Simulation summary

DFT (r2SCAN) run on tetragonal Ga3InAg4Ba2 [#115] finished: reflectance at 450 nm = 60 %, reflectance at 550 nm = 69 %, reflectance at 633 nm = 67 %, reflectance at 650 nm = 68 %